DFT results

monoclinic ordered MgTe0.25S0.75 in Cm, monoclinic / r²SCAN / enthalpy of formation: -1.47 eV/atom
monoclinic AgBaI3 in C2/m, monoclinic / r²SCAN / enthalpy of formation: -1.49 eV/atom
tetragonal CdS4Sc2 in P-42m, tetragonal / HSE / enthalpy of formation: -1.50 eV/atom
Ag2B2S3Se in C2 / LDA / enthalpy of formation: -0.32 eV/atom
orthorhombic Ca3Lu2Rh6Y in Cmmm, orthorhombic / LDA (remark: doubtful: it includes the strain energy of another functional's geometry) / enthalpy of formation: -0.61 eV/atom
Na2SnZrSeS3 in Pm / SevenNet-l3i5 (machine-learned potential) / enthalpy of formation: -1.13 eV/atom
Hf2Te5Se in Pm / HSE06+D3(BJ) / enthalpy of formation: -0.85 eV/atom
cubic Cl6GeKLi in F-43m, cubic / vdW-DF / enthalpy of formation: -1.58 eV/atom
Ag4CuAu3P4 in I-42m / MACE-MPA-0 (machine-learned potential) / enthalpy of formation: 0.20 eV/atom
BaCaScNbO6 in F-43m / LDA (remark: doubtful: it includes the strain energy of another functional's geometry) / enthalpy of formation: -3.41 eV/atom
trigonal Ag3Ca2 in P-3m1, trigonal / LDA (remark: doubtful: it includes the strain energy of another functional's geometry) / enthalpy of formation: -0.12 eV/atom
CdHg2ZnTe4 in Cm / r²SCAN / enthalpy of formation: -0.37 eV/atom
tetragonal HfHgPd in P4/nmm, tetragonal / optB88-vdW (remark: doubtful: it includes the strain energy of another functional's geometry) / enthalpy of formation: -0.38 eV/atom
tetragonal Br4Cs2I2Te in I4/mmm, tetragonal / GGA-PBEsol / enthalpy of formation: -1.18 eV/atom
BaMg4La in F-43m / HSE / enthalpy of formation: -0.10 eV/atom
orthorhombic HfO8SiSn2 in Cmmm, orthorhombic / r²SCAN / enthalpy of formation: -2.56 eV/atom
BaAg2NbS4 in I222 / HSE / enthalpy of formation: -0.96 eV/atom
orthorhombic PTiV in Pmmn, orthorhombic / MS-B86bl (remark: doubtful: it includes the strain energy of another functional's geometry) / enthalpy of formation: -1.06 eV/atom
hexagonal AlNSiTi in P6_3mc, hexagonal / PBEsol+SOC (remark: doubtful: it includes the strain energy of another functional's geometry) / enthalpy of formation: -0.51 eV/atom
tetragonal CdK2S4Sn in I-4, tetragonal / WC (remark: doubtful: it includes the strain energy of another functional's geometry) / enthalpy of formation: -0.86 eV/atom
monoclinic Cl2I4Rb2Zr in C2/m, monoclinic / PET-OMat-S (machine-learned potential) / enthalpy of formation: -1.60 eV/atom
Pb2SSe in I-42d / GGA-PBEsol / enthalpy of formation: -0.29 eV/atom
tetragonal Al3Ru in P4_2/mnm, tetragonal / r²SCAN / enthalpy of formation: -0.52 eV/atom
monoclinic AuSn in P2/m, monoclinic / HSE (remark: doubtful: it includes the strain energy of another functional's geometry) / enthalpy of formation: 0.06 eV/atom [observed: AuSn (nickel arsenide structure, P63/mmc): formation enthalpy -31 kJ/mol, or -0.16 eV/atom]
tetragonal AgCdScY in P4mm, tetragonal / GGA-PBEsol / enthalpy of formation: -0.33 eV/atom
BaSrO4 in Cmmm / MACE-MPA-0 (machine-learned potential) / enthalpy of formation: -2.02 eV/atom
TiTaWMo in Pm / r2SCAN+rVV10 / enthalpy of formation: -0.06 eV/atom
tetragonal Li2O4SrTi in I-42m, tetragonal / HSE / enthalpy of formation: -2.83 eV/atom
rhombohedral Al4InN2P3 in R3m, rhombohedral / vdW-DF3-opt2 / enthalpy of formation: -0.57 eV/atom
VNb2CN2 in I4/mmm / r²SCAN / enthalpy of formation: -0.97 eV/atom
cubic Fe7Pd in Im-3m, cubic / HSE / enthalpy of formation: -0.09 eV/atom
LiLaTe2 in R-3m / HSE (remark: doubtful: it includes the strain energy of another functional's geometry) / enthalpy of formation: -1.58 eV/atom